Calculated properties

Zn6Ga12Al (R-3)
functional: DFT-r2SCAN
ε_2^inter(0.5 eV): 242
ε_2^inter(0.75 eV): 141
ε_2^inter(1 eV): 97
ε_2^inter(1.25 eV): 71
ε_2^inter(1.5 eV): 50
ε_2^inter(2 eV): 25